Simulation summary

## Nb2RhB2 (P4/mnc), (210) surface
DFT (r2SCAN) results
surface energy σ: 2.77 J/m2

## triclinic La₂O₉W₂
HSE06, with r²SCAN's spin-orbit correction results
theoretical bandgap of the photodiode absorber: 4.60 eV

## C₂N₄Si₅(213̄1) surface (P31m)
DFT (r2SCAN) results
remark: may be polar
surface energy σ: 3.02 J/m2

## CaNi3O7 (R-3)
r²SCAN+U results
average volume per atom: 11.2 Å^3/atom

## Pm5Ni2 (C2/c)
DFT (r2SCAN) results
mass per unit volume: 7.39 g/cm3
ΔE vs. competing phases: -2 meV atom⁻¹
DOS(EF): 0.99 per eV per atom

## HfB₄ (hafnium tetraboride) (P4/mbm)
DFT (PBEsol) results
formation enthalpy: -0.29 eV atom⁻¹

## Ba₂OP₂Sr₂ (I4/mmm)
r²SCAN+rVV10 results
average volume per atom: 28.1 Å^3/atom

## B₆ScTi₂ (P6/mmm)
DFT (r2SCAN) results
formation enthalpy: -1.05 eV atom⁻¹